compound & symmetry & theory & ΔH$_f$ [eV per atom] \\
\hline
Cu$_2$TaNbSe$_4$ & P3m1, trigonal & r2SCAN+rVV10 & -0.66 \\
ReCoSi & Cmcm, orthorhombic & r2SCAN & -0.28 \\
(C$_2$H$_4$O$_2$)$_2$(Cl$_2$) & P$\bar{1}$, triclinic & r2SCAN+D4 & -0.51 \\
ZrCo2Ge2 & I4/mmm & r2SCAN & -0.41 \\